Calculated properties

RhRe in Pnma, no. 62, no spin
functional: r²SCAN
E_f: -0.18 eV/atom

sodium cuprate(III) in C2/m, no. 12
functional: r2SCAN+U
E_f: -1.14 eV/atom

sodium ozonide in Pcca, no. 54
functional: r2SCAN+rVV10
E_f: -0.64 eV/atom

ScNdCs2Te4 in Pmma, no. 51
functional: r²SCAN
E_f: -1.56 eV/atom

Mn2Ga2C in P63/mmc
functional: r²SCAN
E_f: -0.10 eV/atom

NaTa6Nb2Ge8Sb8 in P4/nmm
functional: r2SCAN+rVV10
E_f: -0.27 eV/atom

MnFeCo in P21/m
functional: r²SCAN
E_f: -0.02 eV/atom

Al2TaHf in I4/mmm, no. 139
functional: r²SCAN
E_f: -0.34 eV/atom

Sn3Li in R-3m, no. 166
functional: r²SCAN
E_f: -0.11 eV/atom

Al32As31I in P-43m, no. 215
functional: r2SCANh
E_f: -0.59 eV/atom

KBC6H2 in C2/m
functional: r²SCAN
E_f: -0.09 eV/atom

HfHgO3 in Pnma, no. 62
functional: PBEsol
E_f: -2.18 eV/atom

AgCsTe in Pmma, no. 51, no spin
functional: r2SCAN+rVV10
E_f: -0.73 eV/atom

molybdenum trioxide in I-42d, no. 122
functional: r2SCAN+U
E_f: -1.88 eV/atom
measured: MoO3 (Pnma): formation enthalpy -2 eV/atom (298 K)

TiScYO5 in Pnma, no. 62
functional: HSE06
E_f: -3.53 eV/atom

nickel orthovanadate in Cmce, no. 64
functional: HSE06
E_f: -2.03 eV/atom